Sr2ScWO6 [P-1] | r²SCAN+U | quadrupole coupling size (Sc) 9.23 MHz | highest NQR line (Sc) 1.94 MHz | field gradient Vzz (W) 8.81 ×10²¹ V/m² | field gradient's asymmetry (W) 0.37